First-principles data

Crystal, Symmetry, Method, Result
RbTl₂PbBr₅, Immm, r²SCAN+rVV10 shifted to the HSE06 gap, refractive index n along [100] at λ = 589 nm 2.16; b-axis refractive index at 589 nm 2.12; refractive index at 589 nm for light polarized along c 2.24
RhIrGa2, Fm-3m, r2SCAN, mean Bader charge on rhodium atoms -0.52 e; mean Bader charge on iridium atoms -1.04 e; mean Bader charge on gallium atoms 0.78 e